Simulation summary

formula  case  theory  remark  infrared intensity (per cell, field normal to the surface) [km/mol]
(2×1) Si(001) with H termination everywhere else  band of the antisymmetric deformation of GeH3 bonded to Sn (mixed with the antisymmetric deformation of GeH3 bonded to Si; 2 modes per cell) at the reacting site after the step Ge2H6(g) → GeH3* + GeH3* (at the two atoms of one dimer (bare Si and bare Sn)), 2.4 nm² surface cell  r²SCAN+rVV10  not checked against measurements; the product may have lower forms  5.6
hydroxylated (101) face of α-cristobalite SiO2 with 4.9 OH nm⁻² present as single silanols  band of the bend of OH bonded to Si (mixed with the C-C stretch of CH3 bonded to C; the lower in wavenumber of 2 such; 2 modes per cell) at the reacting site after the step O-SiMe3* + SiH2(NEt2)2 → O-SiH2(NEt2)* + SiMe3(NEt2) (earlier: SiMe3(NMe2) binds at O-H and loses NMe2 as HNMe2), 1.6 nm² surface cell  r²SCAN+rVV10  not checked against measurements; the product may have lower forms  50
hydroxylated (1-102) face of α-Al2O3 with 4.1 singly coordinated and 4.1 multiply coordinated OH groups per nm²  band of the O-H stretch of hydrogen-bonded OH bonded to three Al (the 2nd highest in wavenumber of 3 such; one mode per cell) at the reacting site after the step O-H* + SiMe3(NMe2) → O-SiMe3* + HNMe2, 1.2 nm² surface cell  r²SCAN+rVV10  not checked against measurements; the product may have lower forms  79
(0001) surface of β-Si3N4 bearing 6.0 NH2 and 6.0 NH per square nanometer  band of the symmetric N-H stretch of weakly hydrogen-bonded NH2 bonded to Hf and Si (one mode per cell) at the reacting site after the step N-Hf(NH2)(NEtMe)2* + NH3 → N-Hf(NH2)2(NEtMe)* + HNEtMe (earlier: Hf(NEtMe)4 binds at N-H and loses NEtMe as HNEtMe, then NH3 replaces the grafted group's NEtMe with NH2, releasing HNEtMe), 1.5 nm² surface cell  rev-vdW-DF2  not checked against measurements; the product may have lower forms  0.1
Ru(0001), with a quarter layer of O in hcp hollows (2×2)  band of the Hf-N stretch of N bonded to two C and Hf (mixed with the torsion of CH3 bonded to N; the lower in wavenumber of 2 such; one mode per cell) at the reacting site after the step Hf(NMe2)4 → Hf(NMe2)3* + NMe2*, 1.0 nm² cell  DFT-PBEsol  not checked against measurements; the product may have lower forms  0.1
clean Si0.5Ge0.5(001)-2×1  band of the rock of GeH3 bonded to Si (mixed with the motion of the slab's own bonds; 2 modes per cell) at the reacting site after the step GeH4(g) → GeH3* + H* (at the two atoms of one dimer (bare Si and bare Si)), 2.5 nm² cell  DFT-PBEsol  not checked against measurements; the product may have lower forms  0.7
(111) surface of MgO, hydroxylated with 13.1 bridging OH per nm²  band of the umbrella of CH3 bonded to N (6 modes per cell) at the reacting site after the step O-H* + Hf(NMe2)4 → O-Hf(NMe2)3* + HNMe2, 0.9 nm² surface cell  DFT-PBEsol  not checked against measurements; the product may have lower forms  0.9
a-InGaZnO4 surface at a coverage of 6.9 OH/nm²  band of the O-H stretch of weakly hydrogen-bonded OH bonded to two Zn (one mode per cell) at the reacting site after the step O-H* + MoO2Cl2 → O-MoO2Cl* + HCl, 1.2 nm² surface cell  DFT-PBEsol  not checked against measurements; one small patch, and a learned potential made the glass; the product may have lower forms  55
hydroxylated m-HfO2(-111) (2.3 terminal OH and 2.3 μ-OH per nm²)  band of the bend of SiH bonded to Hf and two O (mixed with the antisymmetric Hf-O stretch of O bonded to three Hf and Si; wag of H bonded to Hf and Si; one mode per cell) at the reacting site after the step O-H* + SiH3(NSi2H6) → O-SiH3* + disilazane, 1.3 nm² surface cell  DFT-PBEsol  not checked against measurements; the product may have lower forms; less sure, as it couples to atoms that were held  0.2